First-principles data

Sn₂GeSe₆ (C2/m), 2D form, N = 2 layers by PBE+D3(BJ) → ionisation energy 5.75 eV
ordered AlP₀.₅As₀.₅ (R3m), (112̄0) surface plane, d_slab = 17.7 Å by PW91 → ionisation energy 5.51 eV